Task: estimate the PBEsol result for Pb6S2Se3Te (space group C2/m).
Answer: bulk modulus 53 GPa

Task: estimate the r2SCAN result for Al2VF4 (space group #139).
Answer: minimum optical phonon frequency ω_min at the Γ point (imaginary modes negative) 78.72 1/cm